First-principles data

- c-BN, B-site Mn, charge +1, spin 1/2, about D2d symmetry, nucleus: B with 4 N at 1.56 Å, 5.12 Å from the atom with the most spin, mean of 4 alike: PBEsol on HSE06 geometries (remark: not a gapped ground state in this method) ¹¹B isotropic HFCC 0.45 MHz, dipolar hyperfine coupling T of ¹¹B (A∥ = a_iso + 2T) 0.19 MHz, CQ(¹¹B) -0.08 MHz, integrated spin magnetization in the atom's Voronoi volume 0.001 electrons